Computed values

## perovskite F3KNi in #221, on the r2SCAN+U structure
RPA results
bulk modulus: 93 GPa
experiment: bulk modulus 85.07 GPa (cubic perovskite, 298 K, adiabatic, from single-crystal elastic constants, ultrasonic pulse)